Calculated properties

With BLYP, we obtain for a Ge-for-Al substitution (Ge_{Al}) in intermetallic LiRhAl2 (Fm-3m) (substituted fraction x = 1/16) (remark: doubtful: it includes the strain energy of another functional's geometry) a ΔE_sub of 1.1 eV.
Calculations on Hg5SSe2Te2 (11-20) (R3m) (8.8 Å thick film) with DFT-PBEsol yield a mean nearest-neighbour distance of 2.615 Å, a distance between the top and bottom atomic planes of the slab of 7.653 Å and a shortest interatomic distance d_min of 2.473 Å.
With DFT-PBE, we obtain for NaTl-type LiZn (111) (Fd-3m) (17.8 Å thick film) (remark: doubtful: the k-mesh, or the interpolation on it, may be too coarse) a N(E) within ~0.2 eV of E_F of 0.353 states/eV per atom.
With DFT-PBE, we obtain for a Ge-for-As substitution (Ge_{As}) in GaAs (gallium arsenide) (I-4m2) (12.5% Ge doping, +1% biaxial strain in the (001) plane) an a-axis length of 4.119 Å, a unit-cell edge length c of 5.724 Å, a mean distance between the dopant and its 4 nearest neighbours of 2.472 Å and a volumetric strain based on volume per atom of 0.091 %.
Calculations on the (010) surface of Hg2SSe (Cm) (4.3 Å film) with DFT-PBE yield an EA of 3.8 eV.
With PBE+D3, we obtain for a neutral Sb vacancy (V_{Sb}) (site 2 of 2) in Bi2Sb2Se3Te3 (Cm) (vs. pure elements, 30 atoms/cell) (remark: doubtful: it includes the strain energy of another functional's geometry) an E_f of 2.0 eV.
With DFT-PBE, we obtain for a sheet of Sn2GeSb6Se6Te6 an electron band mass of 0.10 m₀.
Calculations on a Hg-for-In substitution (Hg_{In}) (site 1 of 2) in In2GaN3 (indium gallium nitride) (P3m1) (substituted fraction x = 1/8) with DFT (LDA) yield a theoretical gap between the highest occupied and lowest unoccupied levels of 0.000 eV.
Calculations on neutral N in an interstitial position (N_{i}) in intermetallic Au5CuSn6 (R-3) (vs. pure elements, 24 atoms/cell) with PET-OMAD-S (machine-learned potential) yield an E_f of 1.6 eV.
With PW91, we obtain for a neutral Y vacancy (V_{Y}) in rock salt YBi (32-atom supercell, Y-rich conditions) (remark: doubtful: it includes the strain energy of another functional's geometry) an E_f of 3.4 eV.
With DFT-PBE, we obtain for HfGa2-type TiAl2 (001) (12.2 Å thick film) a surface energy σ of 1.6 J/m².
Calculations on a neutral S-on-Se antisite (site 1 of 2) in Pt3TeS3Se2 (Cm) (27-atom cell) with DFT-PBE (remark: doubtful) yield a N(E) within ~0.4 eV of E_F of 0.231 states/eV per atom.
With r2SCAN+SOC, we obtain for neutral As on the N site (As_{N}) in Al3N2As (Imm2) (vs. pure elements, 30 atoms/cell) (remark: doubtful: it includes the strain energy of another functional's geometry) an E_f of 2.9 eV.
With DFT (LDA), we obtain for a neutral Mo vacancy (V_{Mo}) (next to 3 S and 3 Te) in Mo2S3Te (P3m1) (cell size N_atoms = 24) (remark: doubtful: the moment doesn't fit the electron count, so bands are partly filled on this k-mesh) a total spin moment m_s of the cell of 0.632 Bohr magnetons and a maximum site-projected spin moment of 0.080 Bohr magnetons.
With DFT-r2SCAN, we obtain for the (010) facet of In3GaTe4 (indium gallium telluride) (P-1) (13.9 Å thick film) (remark: doubtful: it includes the strain energy of another functional's geometry) a surface energy σ of 0.2 J/m².
With DFT-HSE06, we obtain for the (11-20) surface of CdMnTe2 (P3m1) (9.0 Å film) (remark: not the ground state) a VBM depth below vacuum of 5.5 eV.
With SevenNet-l3i5 (machine-learned potential), we obtain for a neutral Mg vacancy (V_{Mg}) (site 2 of 3) in Mg3CdZn2O6 (magnesium cadmium zinc oxide) (P3m1) (vs. pure elements, 36 atoms/cell) an E_f of 8.0 eV.
With DFT (LDA), we obtain for Ti2N2ClBr (R3m) an electron band mass of 1.35 m₀.
With DFT-PBE, we obtain for SiWO4 (100) (Cmmm) (6.4 Å thick film) (remark: doubtful: it includes the strain energy of another functional's geometry) a surface energy σ of 0.9 J/m².
With r2SCAN+D3(BJ), we obtain for a sheet of Ga2TeSe (P63mc) (4 layers) an energy of cleavage of 0.3 J/m².
Calculations on a (100) film of TiGa3 (about 8 Å thick, with Si for the outermost Ga) with DFT-PBEsol yield a work function φ of 4.5 eV.
Calculations on a sheet of Ge2SSe (P21/m) (1 ML) with PBE0@PBE yield an EA of 2.8 eV.
Calculations on an Al-for-Si substitution (Al_{Si}) in Si4Ge3C (P-43m) (substituted fraction x = 1/16) with SCAN (remark: doubtful) yield a N(E) within ~0.4 eV of E_F of 0.148 states/eV per atom.
With DFT-r2SCAN, we obtain for a C-for-N substitution (C_{N}) (next to 6 Ta) in TaWN2 (tantalum tungsten nitride) (Pmm2) (substituted fraction x = 1/12) a N(E) within ~0.4 eV of E_F of 0.344 states/eV per atom.
With MACE-MPA-0+D3(BJ) (machine-learned potential), we obtain for C substituting for N (site 1 of 2) in β-Si3N4 (P63/m) (1 in 16) a ΔE_sub of 3.1 eV.
With DFT-PBEsol, we obtain for the (101) facet of Ce2BiO2 (cerium bismuth oxide) (I4/mmm) (7.6 Å thick film) a work function φ of 2.1 eV.
Calculations on a neutral Ge vacancy (V_{Ge}) in a sheet of GeBiSbTe4 (vs. pure elements, 28 atoms/cell) with DFT (LDA) yield an E_f of 1.4 eV.
With PET-OMAD-S (machine-learned potential), we obtain for Al3P2As (Pmn21) (remark: without LO-TO splitting) a highest phonon wavenumber at q = 0 (without LO–TO splitting) of 446 cm^-1.
With DFT-PBE, we obtain for intermetallic EuAl4 (I4/mmm) a formation energy of -0.3 eV/atom.
Calculations on RbNa2BO3 (Pmmn) with DFT-PBE yield a mean electronic dielectric constant ε_∞ of 2.602 and a long-wavelength index of refraction (isotropic average) of 1.613.
With DFT-PBEsol, we obtain for a Sb-for-Ge substitution (Sb_{Ge}) in a sheet of GeS (with 25% antimony) (remark: doubtful) a work function φ of 4.0 eV.
Calculations on a (001) film of intermetallic CoCu2 (around 11 Å in thickness) with DFT-PBEsol yield a N(E) within ~0.2 eV of E_F of 0.895 states/eV per atom, a spin polarisation near the Fermi level of -62.98 % and a maximum site-projected spin moment of 1.674 Bohr magnetons.